## bare (110)-oriented tungsten surface, O atom (bonded to C, and to 2 W of the surface; one of 2 alike) of intact adsorbed Mo(CO)6, areal coverage of 0.88 per square nanometer
r²SCAN+rVV10 results
remark: at best metastable, as a reacted form is lower
O-C bond distance: 1.37 Å
distance from O to the nearest surface W atom: 2.13 Å
largest O(adsorbate)–W(surface) bond distance: 2.25 Å
vertical distance above the highest heavy atom of the adsorbate-free surface: 1.7 Å

## α-cristobalite SiO2(101) slab with single (Q3) silanols at a coverage of 4.9 nm⁻², O atom (in C4H11O3Si; bonded to C and Si; accepting an H bond from O) of the adsorbed product of the step O-Si(OEt)3* + H2O → O-Si(OH)(OEt)2* + EtOH (earlier: Si(OEt)4 binds at O-H and loses OEt as EtOH), areal coverage of 0.61 per square nanometer
r²SCAN+rVV10 results
remark: the product may have lower forms
O-C bond distance: 1.45 Å
O-Si bond distance: 1.63 Å
length of the hydrogen bond accepted from oxygen, measured between H and the acceptor: 1.83 Å
vertical distance above the highest heavy atom of the adsorbate-free surface: 1.4 Å

## O-precovered Ru(0001) (0.25 ML, hcp sites, 2×2), O atom (bonded to C, and to Ru of the surface) of intact adsorbed acetic acid, areal coverage of 0.99 per square nanometer
r²SCAN+rVV10 results
O-C bond distance: 1.24 Å
O–Ru bond length to the surface: 2.13 Å
vertical distance above the highest heavy atom of the adsorbate-free surface: 0.9 Å

## (0001)-oriented β-Si3N4 with surface concentrations of 6.0 × 10¹⁴ NH2/cm² and 6.0 × 10¹⁴ NH/cm², O atom (in CH2O; bonded to C, and to Si of the surface; accepting an H bond from N) of reacted HCHO (turned into CH4NO (with NH2 from the slab, on Si)), areal coverage of 0.67 per square nanometer
r²SCAN+rVV10 results
remark: other products may be lower
O-C bond distance: 1.42 Å
O–Si bond length to the surface: 1.65 Å
length of the hydrogen bond accepted from nitrogen, measured between H and the acceptor: 2.22 Å
vertical distance above the highest heavy atom of the adsorbate-free surface: -0.2 Å

## gaseous tetracarbonylnickel (Ni(CO)4), O atom (bonded to C; one of 4 alike), isolated molecule
r²SCAN+rVV10 results
O-C bond distance: 1.14 Å

## 4H-silicon carbide (space group P63mc), pair made of P replacing Si and an O interstitial defect, 4H host, C1-symmetric defect of net charge +1
HSE06 at r²SCAN's lattice results
remark: the defect has a further local mode, which wasn't calculated
O–C bond length at the defect: 1.385 Å
interatomic distance d_P–C from the defect P, averaged over 4 adjacent C atoms: 1.801 Å

## hydroxylated monoclinic HfO2(-111), with 2.3 terminal OH and 2.3 bridging OH per nm², O atom (bonded to C and Si, and to Hf of the surface; one of 2 alike) of intact adsorbed Si(nPr)(OMe)3, coverage 0.76 per nm²
r²SCAN+rVV10 results
O-C bond distance: 1.43 Å
O-Si bond distance: 1.81 Å
O–Hf bond length to the surface: 2.21 Å
vertical distance above the highest heavy atom of the adsorbate-free surface: 0.4 Å

## OH/H-terminated Si(100)-(2×1) (one of each per dimer, all OH on the same side of the dimer row), O atom (in C5H8O2; bonded to C, and to Si of the surface; accepting an H bond from O) of reacted acetylacetone (enol) (inserted into a surface Si-Si bond), areal coverage of 0.85 per square nanometer
r²SCAN+rVV10 results
remark: other products may be lower
O-C bond distance: 1.44 Å
O–Si bond length to the surface: 1.65 Å
length of the hydrogen bond accepted from oxygen, measured between H and the acceptor: 1.76 Å
vertical distance above the highest heavy atom of the adsorbate-free surface: -0.2 Å

## bare (110)-oriented molybdenum surface, O atom (in C8H10O2Ru; bonded to C, and to 2 Mo of the surface; one of 2 alike) of the adsorbed product of the step Ru(dmbd)(CO)3 → Ru(dmbd)(CO)2* + CO* (dmbd = 2,3-dimethylbutadiene), areal coverage of 0.89 per square nanometer
r²SCAN+rVV10 results
remark: the product may have lower forms
O-C bond distance: 1.34 Å
distance from O to the nearest surface Mo atom: 2.17 Å
largest O(adsorbate)–Mo(surface) bond distance: 2.32 Å
vertical distance above the highest heavy atom of the adsorbate-free surface: 1.8 Å

## bare cubic TaN(100), distorted, O atom (bonded to C; one of 2 alike) of intact adsorbed Mo(CO)6, coverage 0.65 per nm²
r²SCAN+rVV10 results
remark: the thin slab distorts; the surface is metastable, as it has a lower form
O-C bond distance: 1.14 Å
vertical distance above the highest heavy atom of the adsorbate-free surface: 4.6 Å

## clean RuAl(110) surface, O atom (in CO; bonded to C) of reacted COS (split into CO (on Ru) and S (on Al and Ru)), areal coverage of 1.00 per square nanometer
r²SCAN+rVV10 results
remark: other products may be lower
O-C bond distance: 1.15 Å
vertical distance above the highest heavy atom of the adsorbate-free surface: 3.1 Å

## InGaZnO4 (amorphous, 6.9 surface OH per nm²), O atom (in C5H8InO3; bonded to C and In; one of 2 alike) of the adsorbed product of the step O-In(acac)2* + H2O → O-In(OH)(acac)* + Hacac (earlier: In(acac)3 binds at O-H and loses acac as Hacac), areal coverage of 0.86 per square nanometer
r²SCAN+rVV10 results
remark: one small patch, and a learned potential made the glass; the surface is metastable, as it has a lower form; the product may have lower forms
O-C bond distance: 1.28 Å
O-In bond distance: 2.14 Å
vertical distance above the highest heavy atom of the adsorbate-free surface: 1.9 Å

## gaseous tris(acetylacetonato)iridium (Ir(acac)3), O atom (bonded to C and Ir; one of 6 alike), isolated molecule
r²SCAN+rVV10 results
O-C bond distance: 1.28 Å
O-Ir bond distance: 2.00 Å

## hydroxylated monoclinic ZrO2(-111), with 4.5 bridging OH per nm², O atom (in C2F3O2; bonded to C, and to Zr of the surface; one of 2 alike) of the adsorbed product of the step OH* + CF3COOH → O2CCF3* + H2O, coverage 0.75 per nm²
r²SCAN+rVV10 results
remark: the product may have lower forms
O-C bond distance: 1.26 Å
O–Zr bond length to the surface: 2.27 Å
vertical distance above the highest heavy atom of the adsorbate-free surface: 0.4 Å

## hydroxylated (0001) surface of α-Al2O3 with a bridging OH density of 15.3 nm⁻², O atom (in a molecule with no bond to the surface; bonded to C; accepting 2 H bonds from O) of intact adsorbed acetic acid, areal coverage of 0.73 per square nanometer
r²SCAN+rVV10 results
O-C bond distance: 1.23 Å
d_min(H···A) for H-bonds accepted from O: 1.95 Å
vertical distance above the highest heavy atom of the adsorbate-free surface: 2.5 Å